{"formula": "trigonal thorium monocarbide", "sg": "P-3m1", "xc": "derived from the RPA on the volume (on r2SCAN's orbitals)", "RPA partial density of Th [g cm⁻³]": 10.09}